Calculated properties

formula, system, theory, remark, "log10 of the reactive sticking coefficient at 300 °C, neglecting site blocking by the layer"
reaction Mo(CH2CHCH2)Cp(CO)2* → Mo(CH2CCH2)Cp(CO)2* + H* on Mo(321) precovered with 6.6 CO per nm², 1.67 nm² cell, harmonic transition-state theory on rev-vdW-DF2, "this method missed its lab check on clean surfaces' barriers; the barrier may be far too high, as the path may not begin at the reactant's lowest pose; any barrier to entering the layer is left out; may be too fast, as any rise to the separated fragments isn't counted", 0.0
reaction Rh(C2H4)2(acac)* → Rh(C2H4)2* + acac* on Rh(111) precovered with 10.2 H per nm², "1.57 nm² cell, acac: acetylacetonate", harmonic transition-state theory on r2SCAN+rVV10//rev-vdW-DF2, "the same calculation in rev-vdW-DF2 missed its lab check on clean surfaces' barriers; any barrier to entering the layer is left out; the slab's lower magnetic state isn't used; may be too fast, as any rise to the separated fragments isn't counted", 0.0